[DFT (PBEsol)] rock-salt HfC [#225]: ΔH_f = -1.03 eV per atom [experiment: formation enthalpy -226 kJ/mol (298 K)]
[DFT (PBEsol)] cubic Mo6AlPt [#200]: ΔH_f = -0.20 eV per atom